DFT results

r2SCAN ΔSCF on r2SCAN+rVV10 geometries gives a V atom (in Cl3HOV; bonded to O and 3 Cl, and to O of the surface) of the adsorbed product of the step O-H* + VOCl3 → O-VCl3(OH)* on α-cristobalite SiO2 (101) with silanol number αOH = 4.9 nm⁻² (single silanols) (θ = 0.61 nm⁻²) (remark: not checked against measurements; the product may have lower forms; less sure, as electrons probably drifted into a level that the hole pulls down; less sure for a transition metal in a compound) a core-level V 2p3/2 binding-energy shift (relative to V bonded to O and 3 Cl in gaseous VOCl3) of -0.51 eV and a final-state (screening) part of the V 2p3/2 shift (relative to V bonded to O and 3 Cl in gaseous VOCl3) of -1.37 eV.

r2SCAN ΔSCF on r2SCAN+rVV10 geometries predicts that a V atom (in Cl2OV; bonded to O and 2 Cl, and to N of the surface) of the adsorbed product of the step N-H* + VOCl3 → N-VOCl2* + HCl on β-Si3N4(0001) with 6.0 NH2 and 6.0 NH per nm² (coverage 0.67 per nm²) (remark: not checked against measurements; the product may have lower forms; less sure, as electrons probably drifted into a level that the hole pulls down; less sure for a transition metal in a compound) has a core-level V 2p3/2 binding-energy shift (relative to V bonded to O and 3 Cl in gaseous VOCl3) of -4.17 eV and a final-state (screening) part of the V 2p3/2 shift (relative to V bonded to O and 3 Cl in gaseous VOCl3) of -1.98 eV.